gas-phase dissociative ionization e⁻ + BCl2(OiPr) → BCl(OiPr) + Cl⁺ + 2 e⁻ by ωB97M-V//ωB97X-D3(BJ) (remark: not checked against measurements) -> thermochemical threshold at 0 K 18.22 eV
the gas-phase ion-pair formation e⁻ + Ga(EtCp)Me2 → Ga(EtCp)Me⁺ + CH3⁻ + e⁻ by B2GP-PLYP-D3(BJ)//ωB97X-D3(BJ) (remark: not checked against measurements) -> thermochemical threshold at 0 K 8.34 eV
reaction CHBr2(g) + e⁻ → CHBr⁻(g) + Br(g) by B2GP-PLYP-D3(BJ)//ωB97X-D3(BJ) (remark: not checked against measurements) -> thermochemical threshold at 0 K 1.56 eV
the gas-phase dissociative electron attachment e⁻ + SiH3(NC4H8) → SiH2(NC4H8) + H⁻, ligand: pyrrolidino by B2GP-PLYP-D3(BJ)//ωB97X-D3(BJ) (remark: not checked against measurements) -> thermochemical threshold at 0 K 3.17 eV
electron-induced dipolar dissociation of gaseous AlH(NH3) into H⁻ and Al(NH3)⁺ by B2GP-PLYP-D3(BJ)//ωB97X-D3(BJ) (remark: not checked against measurements) -> thermochemical threshold at 0 K 7.35 eV
reaction TaF2Cl3(g) + e⁻ → TaF2Cl2⁻(g) + Cl(g) by B2GP-PLYP-D3(BJ)//ωB97X-D3(BJ) (remark: not checked against measurements) -> thermochemical threshold at 0 K 2.12 eV
the gas-phase dissociative ionization e⁻ + LaCl2(OMe) → LaCl(OMe)⁺ + Cl + 2 e⁻ by PBE0-D3(BJ)//ωB97X-D3(BJ) (remark: not checked against measurements) -> thermochemical threshold at 0 K 10.56 eV
the gas-phase ion-pair formation e⁻ + CF3OH → CF3⁺ + OH⁻ + e⁻, parent molecule: trifluoromethanol by r2SCAN-D4//ωB97X-D3(BJ) (remark: not checked against measurements) -> thermochemical threshold at 0 K 12.12 eV
gas-phase ion-pair formation e⁻ + SbH2(NEtMe) → SbH(NEtMe)⁺ + H⁻ + e⁻ by CCSD(T)//ωB97X-D3(BJ) (remark: not checked against measurements) -> thermochemical threshold at 0 K 8.47 eV
electron attachment to an isolated SnCl2(NH2)2 molecule with dissociation into neutral SnCl2(NH2) and the NH2⁻ anion by ωB97M-V//ωB97X-D3(BJ) (remark: not checked against measurements) -> thermochemical threshold at 0 K 2.38 eV
gas-phase dissociative ionization e⁻ + HfCp(NH2) → HfCp⁺ + NH2 + 2 e⁻ by ωB97M-V//ωB97X-D3(BJ) (remark: not checked against measurements; spin-contaminated; a ground state's spin is unsure) -> thermochemical threshold at 0 K 10.49 eV
gas-phase dissociative ionization e⁻ + AlH2(hmds) → AlH(hmds) + H⁺ + 2 e⁻, hmds: bis(trimethylsilyl)amido by PBE0-D3(BJ)//ωB97X-D3(BJ) (remark: not checked against measurements) -> thermochemical threshold at 0 K 17.03 eV
gas-phase ion-pair formation e⁻ + IrCp(SMe2) → IrCp⁻ + Me2S⁺ + e⁻ by ωB97M-V//ωB97X-D3(BJ) (remark: not checked against measurements; a ground state's spin is unsure) -> thermochemical threshold at 0 K 9.49 eV
gas-phase dissociative ionization e⁻ + RuMeCl3 → RuMeCl2⁺ + Cl + 2 e⁻ by r2SCAN-D4//ωB97X-D3(BJ) (remark: not checked against measurements; a ground state's spin is unsure) -> thermochemical threshold at 0 K 11.62 eV
gas-phase electron-impact dissociative ionization e + FeCl2(CO)2 → FeCl(CO)2⁺ + Cl + 2e by B2GP-PLYP-D3(BJ)//ωB97X-D3(BJ) (remark: not checked against measurements) -> thermochemical threshold at 0 K 11.08 eV
gas-phase ion-pair formation e⁻ + SiF3(OPh) → SiF2(OPh)⁺ + F⁻ + e⁻ by B2GP-PLYP-D3(BJ)//ωB97X-D3(BJ) (remark: not checked against measurements) -> thermochemical threshold at 0 K 11.42 eV
the gas-phase dissociative ionization e⁻ + GeHMeCl2 → GeHMeCl + Cl⁺ + 2 e⁻ by ωB97M-V//ωB97X-D3(BJ) (remark: not checked against measurements) -> thermochemical threshold at 0 K 17.17 eV
gas-phase dissociative electron attachment e⁻ + InBr3(OMe2) → InBr3⁻ + Me2O by ωB97M-V//ωB97X-D3(BJ) (remark: not checked against measurements) -> thermochemical threshold at 0 K -1.46 eV
gas-phase dissociative electron attachment e⁻ + CH2=CF → CF + CH2⁻, parent molecule: 1-fluorovinyl radical by ωB97M-V//ωB97X-D3(BJ) (remark: not checked against measurements) -> thermochemical threshold at 0 K 4.67 eV
electron attachment to an isolated CH2FCN molecule with dissociation into neutral CH2F and the CN⁻ anion, parent molecule: fluoroacetonitrile by r2SCAN-D4//ωB97X-D3(BJ) (remark: not checked against measurements) -> thermochemical threshold at 0 K 0.98 eV
the gas-phase dissociative electron attachment e⁻ + HNsBu2 → CH3CH2CH(CH3)NH⁻ + CH3CHCH2CH3, parent molecule: di-sec-butylamine by r2SCAN-D4//ωB97X-D3(BJ) (remark: not checked against measurements) -> thermochemical threshold at 0 K 2.32 eV
gas-phase electron-impact dissociative ionization e + CFBrI2 → CFI2⁺ + Br + 2e by PBE0-D3(BJ)//ωB97X-D3(BJ) -> thermochemical threshold at 0 K 10.08 eV
gas-phase dissociative ionization e⁻ + InMeCl2 → InMeCl + Cl⁺ + 2 e⁻ by r2SCAN-D4//ωB97X-D3(BJ) (remark: not checked against measurements) -> thermochemical threshold at 0 K 16.90 eV
reaction GeHCl2(g) + e⁻ → GeHCl(g) + Cl⁻(g) by CCSD(T)//ωB97X-D3(BJ) (remark: not checked against measurements) -> thermochemical threshold at 0 K -1.00 eV